With r2SCAN, we obtain for an As vacancy with 2 added F near the interface of Al₂O₃ on As-terminated In₀.₅Ga₀.₅As(001) (1.1 Å into the In₀.₅Ga₀.₅As from its upper (001) interface with Al₂O₃, arsenic-terminated (interface 1)) (remark: one site in one model; shallow levels aren't counted) a stable charge state across the In₀.₅Ga₀.₅As band gap of 1 e.